Computed values

gaseous Pt(CO)3(CNMe), name: tricarbonyl(methyl isocyanide)platinum; G0W0@ωB97X-D3(BJ)//ωB97X-D3(BJ) (remark: not checked against measurements); ionisation energy of occupied level 13, counted from the highest, degenerate levels grouped 30.4 eV; ionisation energy of occupied level 14, counted from the highest, degenerate levels grouped 34.5 eV
second transition state in the aqueous cleavage of the Si-Si bond of Si(NH2)3-SiH3 (a cluster model of silicon-rich nitride) by OH⁻, 3 further explicit waters, etchant at 1 mol/L, associative path; at this point: Si-Si breaks; ωB97M-V/SMD//B3LYP-D4; Wiberg bond order between the central Si and the leaving Si 0.40; partial charge on the central Si from IAO population analysis 1.63 e; q_IAO(leaving Si) -0.15 e
tantalum solute at the Σ11[1-10](332) symmetrical tilt grain boundary in face-centered cubic copper, one solute atom per 1.20 nm²; r²SCAN (remark: not checked against measurements); surface binding energy of the solute relative to a substitutional site in bulk Cu, negative for binding, for the site inherited from the cleaved boundary 0.33 eV
amorphous Ga-Zn mixed oxide with a molar Ga-to-Zn ratio of 5:1, Ga atom (bonded to 5 O; 3.83 Å from the defect) at an O vacancy holding two H (charge 0; as two H on metals; the missing O was bonded to 3 Ga; nearest metals Ga at 1.8 Å, Ga at 2.1 Å, Ga at 2.2 Å, Ga at 3.1 Å and Zn at 3.4 Å); HSE06 on r2SCAN geometries (remark: such values missed their lab check; a learned potential made the glass; the sign means little, as η is near 1); C_Q(⁷¹Ga) -9.5 MHz